Calculations on an O atom (bonded to 2 In and 2 Ga at 1.92 to 2.25 Å) in non-crystalline InGaZnO₄ formed by cooling at 3 kelvin per picosecond (sample 1, generated by quenching, no defect introduced) with r2SCAN with semicore states (remark: such values missed their lab check; a learned potential made the glass) yield a quadrupole coupling C_Q of ¹⁷O of -1.63 MHz.